{"formula": "InZnAgLa", "sg": "F4̄3m", "xc": "DFT-r2SCAN", "n(Zn 3d) per atom summed over filled states": 9.9, "EF-referenced center of mass of the occupied Zn 3d partial DOS [eV]": -7.65, "n(In 5s) per atom summed over filled states": 1.3, "EF-referenced center of mass of the occupied In 5s partial DOS [eV]": -5.85, "n(In 5p) per atom summed over filled states": 2.6, "EF-referenced center of mass of the occupied In 5p partial DOS [eV]": -2.39}
{"formula": "3R-calcium digermanide", "xc": "DFT-r2SCAN", "average atomic basin volume of calcium from Bader analysis [Å^3]": 14.9, "average atomic basin volume of germanium from Bader analysis [Å^3]": 28.4}
{"formula": "Pt₂PdNi", "sg": "R3̄m", "xc": "DFT-r2SCAN", "V/N [Å³ per atom]": 14.3}
{"formula": "Al₅ZnPd₆", "sg": "Immm", "xc": "DFT-r2SCAN", "spectral width of the indefinite-permittivity range [eV]": 0.00, "average interband contribution to Im(ε) in the 800–2500 nm range": 2.9}
{"formula": "InSc₇", "sg": "Fm3̄m", "xc": "DFT-r2SCAN", "net magnetic moment μ [μB/atom]": 0.00}
{"formula": "LiAgGa2Se4", "sg": "I-4", "xc": "DFT-r2SCAN", "formation energy per atom [eV atom⁻¹]": -0.80}
{"formula": "BiSrAs", "sg": "P2₁/m", "xc": "r2SCAN+rVV10", "C46 [GPa]": 0.5}
{"formula": "A15 trivanadium silicide", "xc": "DFT-r2SCAN", "magnetization [T]": 0.17, "degree of spin polarisation at the Fermi energy [%]": -32}